First-principles data

Crystal & Symmetry & System & Theory & Remark & ¹⁷⁷Hf principal hyperfine coupling constant (smallest in magnitude) [MHz] & ¹⁷⁷Hf A-tensor eigenvalue of intermediate magnitude [MHz] & Hafnium-177 hyperfine interaction tensor eigenvalue farthest from zero [MHz] \\
\hline
monoclinic HfO2 & P21/c & Sn on Hf's site next to interstitial O, charge +1, spin 1/2, about C1 symmetry, nucleus: Hf with 8 O at 2.09 to 2.27 Å, 2.16 Å from the atom with the most spin & HSE06 & the isotropic part lacks core polarization & -15.5 & -16.3 & -17.4 \\